Q: What does PET-OMat-S (machine-learned potential) give for MoVSi4C6 in P3m1?
A: The Voigt–Reuss–Hill shear modulus is 103.8 GPa, the E_VRH is 265.9 GPa, the c11 is 367.2 GPa, the c12 is 121.7 GPa, the c13 is 103.5 GPa and the c33 is 422.3 GPa.